RPBE//rev-vdW-DF2 gives the reaction Co(Me-amd)* → Co(CH3NC(CH2)NCH3)* + H* on Si-terminated CoSi2(111) (Me-amd: N,N'-dimethylacetamidinate) (remark: this method puts whole depositions too far uphill) a reaction energy at infinite separation of the adsorbed species of 1.45 eV.

PBEsol + defect scattering theory gives La on Rh's site in Rh [Fm-3m] a residual resistivity per atomic percent in the dilute limit of 3.69 μΩ cm per at.%.